{"formula": "NbInGa", "sg": "Cmcm, orthorhombic", "xc": "DFT (PBEsol)", "density of states within about 0.2 eV of the Fermi energy [states/eV per atom]": 0.357, "Voigt–Reuss–Hill shear modulus [GPa]": 75.35, "E_VRH [GPa]": 188.7, "VRH Poisson's ratio": 0.252, "longitudinal wave speed cL in a polycrystal [km/s]": 5.160, "transverse sound velocity vt of the polycrystalline aggregate [km/s]": 2.971}
{"formula": "Cr3Si", "sg": "Fm-3m, cubic", "case": "-1.6% [001] uniaxial strain", "xc": "r2SCAN+SOC", "remark": "doubtful", "density of states within about 0.2 eV of the Fermi energy [states/eV per atom]": 0.659, "largest single-site spin moment (m_max) [Bohr magnetons]": 2.167, "max. abs. orbital moment on a single atom [Bohr magnetons]": 0.014}
{"formula": "CuAl5", "sg": "Pmmm, orthorhombic", "xc": "r2SCAN+SOC", "density of states within about 0.2 eV of the Fermi energy [states/eV per atom]": 0.332}
{"formula": "TiPdAl", "sg": "P63/mmc, hexagonal", "xc": "SCAN+rVV10", "density of states within about 0.2 eV of the Fermi energy [states/eV per atom]": 0.670}
{"formula": "Rh2CuAl", "sg": "P4/mmm, tetragonal", "case": "constrained to the Ni2CuAl lattice", "xc": "HSE06 hybrid DFT", "density of states within about 0.2 eV of the Fermi energy [states/eV per atom]": 0.650, "Fermi-surface average of vF [10⁵ m/s]": 4.608}
{"formula": "Ti2Pd3Ag", "sg": "P4mm, tetragonal", "case": "constrained to the Hf2Pd3Ag lattice", "xc": "HSE06 hybrid DFT", "density of states within about 0.2 eV of the Fermi energy [states/eV per atom]": 0.340}
{"formula": "NaTlTe2", "sg": "R-3m, rhombohedral", "xc": "PBEsol+D3", "density of states within about 0.2 eV of the Fermi energy [states/eV per atom]": 0.450, "Fermi-surface average of vF [10⁵ m/s]": 3.723}
{"formula": "AgAuSe2", "sg": "C2/m, monoclinic", "case": "constrained to the AgAuS2 lattice", "xc": "r2SCAN+SOC", "density of states within about 0.2 eV of the Fermi energy [states/eV per atom]": 0.118}